Computed values

At the HSE06 level, the (100) MnNi5 surface in Cmmm, #65 (5.2 Å film) (remark: doubtful: it includes the strain energy of another functional's geometry) shows a surface energy γ of 1.65 J/m2.
At the MS0 level, neutral V_Al (site 3 of 4) in In2Al2N3As in Pm, #6 (32-atom cell) (remark: doubtful) shows a density of states within about 0.4 eV of the Fermi energy of 0.178 states/eV per atom.
At the r2SCAN level, Al_Si in Pt5AgSi in P4/mmm, #123 (1 in 4) shows a ΔE_sub of 0.25 eV.
At the r²SCAN+D3(BJ) level, F_O (14-fold site) in Ba3GaO5 in I4/mcm, #140 (1 in 20) shows a ΔE_sub of -4.16 eV.
According to PET-OMAD-S (machine-learned potential), Pd_Cu in Y2ScNiCu2Al3 in Amm2, #38 (1 in 8) has a ΔE_sub of -1.27 eV.
At the LAK level, Sr_Ca in 6R-CaSi2 (1 in 8) shows a density of states within about 0.4 eV of the Fermi energy of 0.119 states/eV per atom.
At the r²SCAN+rVV10 level, Pd substituting for Rh in RhTeBr in P3m1 (1 in 9) shows a ΔE_sub of 0.64 eV.
According to r²SCAN+D3(BJ), a sheet of Ta2AgF12 in P-1 (2 layers) has a mean NN distance of 1.919 Å, a geometric thickness (center to center of the outermost atoms) of 16.37 Å and an average interlayer spacing of 8.602 Å.
According to PET-OMat-S (machine-learned potential), neutral Zr_Bi in Zr2BiO2 in I4/mmm, #139 (25-atom cell, from the pure elements) has a formation enthalpy of 1.98 eV.
According to SevenNet-0+D3(BJ) (machine-learned potential), CaAl2O4 in P21/m, #11 has an enthalpy of formation of -3.17 eV/atom. Experiment gives CaAl2O4 (P21/c) a formation enthalpy of -2323 kJ/mol (298 K).
According to HSE06, the (11-20) Ni3Au2CuSn6 surface in P-31m, #162 (3.5 Å film) (remark: doubtful) has an electron work function of 4.59 eV.
According to r2SCAN, the (010) Ag2Zn2TeO6 surface in C2/m, #12 (13.8 Å film) has an E_vac − E_CBM of 4.03 eV.